Computed values

Within r²SCAN+rVV10 with HSE06 band edges, the HfO2(100) (P42/nmc)/MgF2(110) (P42/mnm) heterojunction is found to have an Ev(HfO2) - Ev(MgF2) of 2.61 eV and an Ec(HfO2) - Ec(MgF2) of -0.713 eV.
Within r²SCAN+rVV10 with HSE06 band edges, the CdS(110) (F-43m)/Ga2O3(100) (C2/m) heterojunction, lattice match 2 is found to have an Ev(CdS) - Ev(Ga2O3) of 1.69 eV and an Ec(CdS) - Ec(Ga2O3) of -0.371 eV.
Pmn21 Te2SO7(010) on F-43m GaN(100) was studied in r²SCAN+rVV10 with HSE06 band edges, where its Ev(Te2SO7) - Ev(GaN) equals -1.61 eV and its Ec(Te2SO7) - Ec(GaN) equals 0.216 eV.
the SrSiO3(11-1) (C2/c)/Ca3V2O8(100) (C2/m) heterojunction was studied in r²SCAN+rVV10 with HSE06 band edges, where its Ev(SrSiO3) - Ev(Ca3V2O8) equals -0.701 eV and its Ec(SrSiO3) - Ec(Ca3V2O8) equals 0.754 eV.